Simulation summary

RPBE//rev-vdW-DF2 predicts that the reaction MoBr4* + Si* → MoBr3* + SiBr* on Mo/Si-terminated tetragonal MoSi2(110) has an activation energy E$_a$ (reference: reactants adsorbed separately) of 1.02 eV. GGA-PBEsol gives monoclinic (P21/c) ZrO2 with Sc on 6.25% of the cation sites and compensating vacancies on 1.56% of the O sites (clamped to the polar phase's (001) plane at -3% biaxial strain, in its own lowest orientation, one quasi-random Zr30Sc2O63 cell) (remark: not checked against measurements) a theoretical bandgap energy (counting any defect levels) of 3.52 eV. PBE0-D3(BJ)//ωB97X-D3(BJ) gives the gas-phase dissociative ionization e⁻ + Al(tBu)2 → Al(tBu)⁺ + tBu + 2 e⁻ (remark: not checked against measurements) a thermodynamic threshold (T = 0 K) of 8.17 eV. r²SCAN gives an O vacancy (charge +1; the missing O was bonded to 3 Ga; nearest metals Ga at 1.7 Å, Ga at 1.9 Å, Ga at 2.1 Å, Ga at 3.0 Å and Ga at 3.5 Å) in non-crystalline Ga$_2$O$_3$ (remark: not checked against measurements; a learned potential made the glass; this form is never the stable one in HSE06) a square root of the second central moment of the full EPR spectrum due to In, Ga and H hyperfine interactions of 70.5 mT, an rms width of the whole ESR spectrum from In, Ga and H hyperfine coupling with the dominant nucleus omitted of 14.5 mT and a spin delocalization (participation ratio, fraction of the ~180-atom cell) of 0.041. HSE predicts that arsenic incorporated on the silicon sublattice complexed with fluorine incorporated on the carbon sublattice in 4H-silicon carbide in #186 (most stable geometry for each charge state) (remark: not checked against measurements) has a CTL (+2/+1) referenced to the valence band edge, cell volume changed hydrostatically by -1.5% of 2.018 eV, a CTL (+2/+1) referenced to the valence band edge, cell volume changed hydrostatically by +1.5% of 1.955 eV, a (+2/+1) charge transition level above the VBM at +2% biaxial strain in the (001) plane of 1.799 eV, a Fermi level above E$_V$ at which the stable charge state changes between +2 and +1, for the lowest-energy defect orientation at -1% strain under uniaxial stress along [100] of 1.981 eV and a Fermi level above E$_V$ at which the stable charge state changes between +2 and +1, for the lowest-energy defect orientation at +1% strain under uniaxial stress along [100] of 1.962 eV. HSE predicts that gallium incorporated on the silicon sublattice in zinc-blende SiGe (ordered alloy, ground-state structure in each charge state) (remark: not checked against measurements) has an isotropic elastic dipole in charge state -1 with the Fermi level at the VBM (positive for lattice expansion) of 1.9 eV. RPBE ΔSCF on r2SCAN+rVV10 geometries gives a surface Co atom (bonded to 7 Si, and to Si of the adsorbate; 0.6 Å below the adsorbate-free surface's top heavy atom) beside intact adsorbed SiH2 on bare CoSi2(111), ending in a Si-Co-Si trilayer (coverage 0.91 per nm²) (remark: its lab check passed, but had no case like this; its calibration, in a metal, may not carry over) a Co 2p3/2 core-level binding energy relative to E$_F$ (calibrated against one experimental peak) of 778.49 eV. r2SCAN+rVV10 predicts that the band of the O-H stretch of OH bonded to Si (3 modes per cell) at the reacting site before the step O-H* + HfCl4 → O-HfCl3* + HCl on (2×1)-reconstructed Si(100) surface with each dimer capped by one OH and one H and all OH on the same side of the row (in-plane cell area of 1.2 nm²) has an ω$_{harm}$ (intensity-weighted mean) of 3783 cm⁻¹, a Morse-corrected vibrational frequency of 3594 cm⁻¹ and a harmonic wavenumber with deuterium substituted for hydrogen of 2754 cm⁻¹.